With r2SCAN meta-GGA, we obtain for Cs$_2$Li$_3$GaO$_4$ (space group #72) a shear modulus of 27.9 GPa, a tensile modulus of 70.8 GPa, a Poisson's ratio of 0.27, a mass per unit volume of 4.70 g/cm^3, a bulk modulus B of 50.6 GPa and an A^U of 2.3.
With r2SCAN meta-GGA, we obtain for YMg$_3$Au$_4$ (space group #123) a shear modulus of 31.2 GPa, a tensile modulus of 84.0 GPa, a Poisson's ratio of 0.35, a mass per unit volume of 10.3 g/cm^3, a bulk modulus B of 90.4 GPa and an A^U of 0.53.
Calculations on Mn$_3$AlTe$_6$ (space group #6) with r2SCAN+rVV10 yield a shear modulus of 11.6 GPa, a tensile modulus of 30.8 GPa, a Poisson's ratio of 0.33, a mass per unit volume of 5.63 g/cm^3, a bulk modulus B of 29.5 GPa and an A^U of 2.5.
With r2SCAN meta-GGA, we obtain for Mg$_6$IrIn$_2$ (space group #189) a shear modulus of 30.7 GPa, a tensile modulus of 77.3 GPa, a Poisson's ratio of 0.26, a mass per unit volume of 5.07 g/cm^3, a bulk modulus B of 53.7 GPa and an A^U of 0.14.